{"compound": "bare W(110)", "system": "reaction Ru(EtCp)2 → C14H17Ru* + H* (by C-H scission; Ru(EtCp)2 = bis(ethylcyclopentadienyl)ruthenium) at a full inhibitor layer of butylphosphonic acid (bound by BuPO3H2 → PC4H10O3* + ½ H2; 5.4 per nm²), less one molecule per cell,, 1.48 nm² cell", "method": "r2SCAN+rVV10", "remark": "an unconfirmed saddle; the reference layer relaxed to a lower form", "Bader charge of the reacting W atom at the transition state [e]": 0.32, "Bader charge of the reacting C atom at the transition state [e]": -0.23, "Bader charge of the reacting H atom at the transition state [e]": -0.20}